HSE06 on r2SCAN geometries run on low-density amorphous structure of InGaZnO4 at 4.75 grams per cubic centimetre, In atom (bonded to 5 O and 1 H; to 6 O without the defect; 2.11 Å from the defect) at an O vacancy holding one H (charge +1; as H on metal; the missing O was bonded to 2 In and 1 Zn; nearest metals In at 1.7 Å, In at 2.4 Å, Ga at 3.1 Å, Zn at 3.3 Å and In at 3.6 Å) (remark: such values missed their lab check, which had only other elements; a learned potential made the glass) finished: quadrupole coupling constant C_Q of ¹¹⁵In = 212 MHz
r2SCAN meta-GGA run on amorphous multicomponent oxide with In, Ga and Zn cations in a mole ratio of 4:2:3, In atom (bonded to 6 O; 3.87 Å from the defect) at an O vacancy holding one H (charge +1; as H on metal; the missing O was bonded to 1 In, 1 Ga and 2 Zn; nearest metals Zn at 1.8 Å, Zn at 2.1 Å, In at 2.5 Å, Ga at 2.9 Å and Zn at 3.4 Å) (remark: such values missed their lab check, which had only other elements; a learned potential made the glass) finished: quadrupole coupling constant C_Q of ¹¹⁵In = -155 MHz, EFG asymmetry parameter η = 0.81